Crystal; Symmetry; System; Functional; Remark; Energy of formation [eV/atom]; experimental value
triclinic C10H6F2AuI4N2; No. 2; -; r2SCAN+D3(BJ); -; -0.1; -
CaIrO3-type Ga2O3; Cmcm; -; SevenNet-0 (machine-learned potential); -; -1.6; Ga2O3 (C2/m): formation enthalpy = -1105 kJ/mol
hexagonal lutetium zinc germanide (LuZnGe); No. 194; -; optB86b-vdW; -; -0.5; -
orthorhombic cesium rubidium nickel chloride (CsRbNiCl5); No. 44; -; WC; doubtful: it includes the strain energy of another functional's geometry; -1.4; -
tetragonal Ca2PH; No. 129; -; rSCAN; doubtful: it includes the strain energy of another functional's geometry; -1.1; -
Hf4Se5S3; Pm; Pm order with 33% unlike pairs; PET-OMAD-S+D3(BJ) (machine-learned potential); -; -1.5; -
cubic Ba4AsTe3; No. 221; -; DFT (PBEsol); -; -1.5; -
FeCu8; I4/mmm; -; DFT (r2SCAN); doubtful: it includes the strain energy of another functional's geometry; 0.1; -
tetragonal magnesium indium selenide (MgIn2Se4); No. 111; -; PBEsol+D3(BJ); -; -0.7; -
CsNbCl6; F-43m; -; PET-OMat-S (machine-learned potential); -; -1.7; -
tetragonal K2ZrI4Br2; No. 87; -; DFT (r2SCAN); -; -1.7; -
BaSrP2F10; Imm2; -; PET-MAD-S 1.6+D3(BJ) (machine-learned potential); -; -3.1; -
monoclinic Rb3TaSeTe3; No. 8; Cm ordering, 47% unlike pairs; DFT (r2SCAN); -; -1.1; -
Ir2RhTe8; P-1; -; DFT (PBEsol); -; -0.3; -
orthorhombic TaWMo4RuIr; No. 25; -; MACE-MPA-0 (machine-learned potential); -; -0.1; -
orthorhombic barium hafnium oxide (Ba2Hf13O22); No. 64; -; DFT (r2SCAN); doubtful; -3.2; -
orthorhombic GaSc2B2P4N; No. 44; -; PET-MAD-S 1.6 (machine-learned potential); -; -0.7; -
orthorhombic yttrium lithium germanide (Y3Li4Ge4); No. 71; -; MACE-MPA-0 (machine-learned potential); -; -0.7; -
rhombohedral GeBiSe3; No. 148; -; rev-vdW-DF2; -; -0.3; -
PtCoNiSi6; Imm2; -; DFT (r2SCAN); -; -0.4; -
orthorhombic magnesium ruthenium phosphide (MgRu2P); No. 63; -; DFT (LDA); doubtful: it includes the strain energy of another functional's geometry; -0.5; -
triclinic C5H5N3O; No. 2; -; SevenNet-0+D3(BJ) (machine-learned potential); doubtful: it relaxed to a cell whose proportions differ from the given one's by over 8%; -0.3; -
rhombohedral ZnAlSbS; No. 160; -; DFT (PBEsol); -; -0.4; -
trigonal Ge2Al2S5; No. 164; -; r2SCAN+rVV10; -; -0.8; -